Calculations on interstitial Si near the interface of SiO2 on Si(001) (model 3) (0.2 Å from interface 1 in the amorphous SiO2 layer, with 2 O and 2 Si nearest neighbors at charge +2 versus 1 O and 2 Si at charge 0) with HSE06 (remark: one site in one model; shallow levels aren't counted; the defect moves or rebonds away from this site; its depth differs with its charge) yield an equilibrium trap charge state with EF at Ev of Si of 1 e and a stable charge state at the Si CBM of 0.00 e.